Crystal; Space group; Case; observed; Method; Remark; Calculated electronic band gap [eV]
Mg₂Cd₂STe₃; Pmm2; -; -; r2SCANh; -; 2.26
lithium gold fluoride LiAuF₄; I4/mcm; -; -; DD-RSH-CAM; -; 7.67
intermetallic Ta₄NiAl; I422; -; -; PBEsol+DMFT; -; 0.00
Ga₅N₂As₃; R3m; -; -; HISS; -; 0.00
PtZrS₃Te; P3m1; -1% isotropic strain within the (0001) plane; -; HSE06+D3(BJ); -; 0.26
ScBi2SbS6; P1; -; -; DD-RSH-CAM; -; 2.45
intermetallic WCu₂Ni; Pmmm; -; -; HSE06; -; 0.00
MgBaB₂O₅; C2; -; -; r²SCAN; -; 5.03
PtSn₃S₆Se₂; P3m1; uniaxial ε_[112̄0] = +2.4%, ε⊥ = 0; -; HSE06+D3(BJ); -; 0.80
Rh3Pt; Pm-3m; -; -; HSE06; -; 0.00
copper chromium indium oxide Cu₂CrInO₄; C2/m; -; -; HSE06; not the ground state; 2.20
CaGeN; P4/nmm; -; -; WC; -; 0.00
lithium tantalum osmium silicide LiTaOsSi; F4̄3m; -; -; MS0; -; 0.42
GaAlInScN₄; Cm; -; -; HSE12s; -; 3.33
silver tantalum chloride AgTaCl₆; R3̄; +1.5% isotropic strain within the (0001) plane; -; RS-DDH+SOC; -; 4.15
PtSnS₂Se₂; C2/m; -; -; HSE06; -; 1.04
cadmium tin selenide Cd₄SnSe₅; I4/mmm; uniaxially strained by +2% along [110]; -; HSE06; -; 0.00
GeS2; I-42d; -1.2% biaxial strain in the (110) plane; unstrained GeS2 (amorphous, glass): optical gap 3.2 eV (approximate); HSE06; -; 3.77
gallium oxide GaO; Immm; +1.5% isotropic strain within the (001) plane; -; r²SCAN; -; 2.10
yttrium scandium sulfide YSc₂S₃; P3̄m1; -; -; WC; -; 0.00
Ca3GeO5; P-43m; -; -; r²SCAN; -; 3.13
Al₂AgCuC₂O₂Cl₈; P1; -; -; r2SCAN-L; -; 3.65
Be4SO3; Amm2; -; -; HSE06; -; 4.17
HfTi2GeO8; Cmm2; -; -; HSE06; -; 3.29